First-principles data

Task: estimate the r2SCAN+rVV10 result for the reaction Si-C + H2 → Si-H + H-C of one molecule with one Si-C bond in amorphous SiBCN (hydrogen content 8 at.%, cell composition Si₂₈B₂₄N₅₄C₈H₁₀) (single site selected for low ETS, d(Si–C) = 1.82 Å, attacked Si bonded to 3 N + 1 C, leaving C to 1 B + 2 Si at θ = 106°, 133° from this bond) (remark: this method missed its lab check on reaction energies; the glass is a bond-switching model; other bonds change too; this glass's gap and easiest reactions may be those of defects; the attacked bond doesn't fully break; counted from a lower form of the glass).
Answer: reaction energy ΔE referenced to the isolated molecule and the bare glass, negative if favorable 0.30 eV

Task: estimate the ωB97M(2)//PBE0-D3(BJ) result for the gas-phase reaction SnCl3(NiPr2) → SnHCl3 + iPrN=CMe2 (remark: not checked against measurements).
Answer: enthalpy of activation, ΔH‡, at T = 298 K for one step 210.2 kJ/mol

Task: estimate the rev-vdW-DF2 result for NiCp adsorbed on Al/Ni-terminated NiAl(110) precovered with 0.6 Ni(Cp) per nm² (1.64 nm² cell).
Answer: sum of net atomic Bader charges over the adsorbate -0.59 e, adsorbate-induced work function change -0.18 eV and wavenumber of the stiffest harmonic adsorbate mode 3150 cm⁻¹

Q: What does optB88-vdW//r2SCAN+rVV10 give for the reaction O-H* + Hf(NMe2)4 → O-Hf(NMe2)3* + HNMe2 (Hf(NMe2)4 = tetrakis(dimethylamido)hafnium) at a full inhibitor layer of trichloro(propyl)silane (bound by Si(nPr)Cl3 + H* → SiC3H7Cl2* + HCl; 2.5 per nm²) on a-HfO₂ slab with 6.7 surface OH per nm² (1.19 nm² supercell) (remark: not checked against measurements; a surface atom is drawn up, over an unknown barrier; one patch of a glass that a learned potential made; other bonds change too; the separated products may be too high)?
A: The energy of the separated products relative to the separated reactants is -1.55 eV.

Q: What does HSE06//r2SCAN+rVV10 give for amorphous InGaZnO₄ with 12.0 HF nm⁻² adsorbed on the clean surface (1.16 nm² surface cell) (remark: a rebuilt layer, which a real surface needn't reach; one patch of a glass that a learned potential made)?
A: The surface-modification-induced change in vacuum level relative to the electrostatic potential at the slab center is 1.01 eV.

Q: What does transition-state theory on optB88-vdW//r2SCAN+rVV10 give for methoxo(methyl)bis(methylcyclopentadienyl)hafnium adsorbed on a full inhibitor layer of trimethoxy(propyl)silane (bound by Si(nPr)(OMe)3 + H* → SiC5H13O2* + CH4O; 2.8 per nm²) on a-SiO₂ slab with 4.1 surface OH per nm² (1.45 nm² surface unit cell, gas-phase pressure of 10 Pa) (remark: not checked against measurements; one patch of a glass that a learned potential made; the slab has a lower form; with estimated vibrations)?
A: The log10 of the equilibrium fractional coverage of the molecular (non-dissociated) precursor state at 250 °C, ignoring its reactions is -6.2.

Q: What does ωB97X-D3(BJ) give for gaseous Si(tBu)F3⁺ (doublet, cation of: (tert-butyl)trifluorosilane)?
A: The zero-point energy is 3.515 eV.

Q: What does rev-vdW-DF2 give for MoOCl₄(ads) → MoOCl₃(ads) + Cl(ads) on Mo(110) at an O precoverage of 5.3 nm⁻² (surface cell area 1.12 nm²) (remark: this method missed its lab check on clean surfaces' barriers; the layer rearranges into a higher form than its reference, and a lower one may exist; the clean surface's value is doubtful)?
A: The coverage-induced shift of the transition-state energy from its clean-surface value, both relative to the gas phase is 1.13 eV.

Task: estimate the LAK + Boltzmann transport with a constant mean free path result for SrNiGe₂ (Cmcm, orthorhombic) (r2SCAN-optimized geometry with lattice parameters c < a < b) (remark: the same calculation in r2SCAN missed its lab check; a component's sign depends on the scattering that is assumed; so anisotropic that a polycrystal's value can lie far from the mean).
Answer: weak-field ordinary Hall coefficient at 295 K with the magnetic field along the a axis 2.33 ×10⁻¹⁰ m³/C, ordinary Hall effect (OHE) coefficient in a weak b-axis magnetic field at 295 K (negative for electrons) -0.150 ×10⁻¹⁰ m³/C, RH (ordinary, B → 0, B ∥ c, T = 295 K, negative if electron-like) -0.196 ×10⁻¹⁰ m³/C and low-field ordinary Hall constant at 295 K, averaged over field directions (positive if hole-like) 0.661 ×10⁻¹⁰ m³/C

Q: What does HSE06-D3(BJ) on r2SCAN+rVV10 geometries give for a 5-layer stack of MoS2 in AbA BcB CaC AcA BaB stacking (sites labeled bottom to top, uppercase for anions and lowercase for cations) (remark: not checked against measurements)?
A: The electrostatic potential difference (vacuum above minus vacuum below) is -51.8 mV and the OOP 2D polarization (positive when pointing up) is -0.459 pC/m.

Q: What does RPBE//rev-vdW-DF2 give for CHCHC on Al-terminated RuAl(100) (remark: the same calculation in rev-vdW-DF2 missed its lab check)?
A: The E_form using CH₄ gas and H₂ gas as references is 5.03 eV.

Task: estimate the RPBE//r2SCAN+rVV10 result for the reaction PhSH → SPh* + H* (by S-H scission; PhSH = benzenethiol) on bare Ru(0001) surface (1.01 nm² supercell) (remark: r2SCAN+rVV10 missed its lab check on barriers; the saddle may be that of another motion).
Answer: surface reaction barrier starting from the adsorbed state 0.05 eV and TS energy relative to separated reactants -0.82 eV

Q: What does rev-vdW-DF2 give for SiCl₃I* → SiCl₃* + I* on Ni/Si-terminated NiSi(111) (remark: this method missed its lab check)?
A: The activation barrier relative to the adsorbed reactant is 0.43 eV and the Ea,app (from the gas-phase reactant) is -0.14 eV.

Q: What does r2SCAN+rVV10 give for wurtzite AlN containing 25 at.% scandium relative to total cations ((0001) film, equibiaxial strain +2%, one SQS realization, cell contents Al₃₆Sc₁₂N₄₈) (remark: this method missed its lab check)?
A: The high-frequency dielectric constant perpendicular to the c axis is 4.83 and the high-frequency relative permittivity ε∞ along c is 5.07.

Task: estimate the r2SCAN meta-GGA result for wurtzite AlN containing 8.33 at.% neodymium relative to total cations (relaxed lattice parameters and positions (zero stress), one Al₄₄Nd₄N₄₈ SQS, no configurational averaging).
Answer: clamped static relative permittivity perpendicular to the c axis 8.94 and ε∥(0) for E ∥ c at fixed strain 10.67

Task: estimate the PBE0-D3(BJ) result for the gas-phase reaction InF2(OH) → InF(OH) + F.
Answer: In-F bond distance to the departing ligand in the reactant complex 1.935 angstrom, total Wiberg-Mayer bond order to the leaving ligand 0.64, relaxed force constant of the breaking bond 347 N/m, total Bader charge of the departing ligand in the reactant complex -0.71 e and non-ZPE-corrected dissociation energy to fragments in their unrelaxed geometries 429 kJ/mol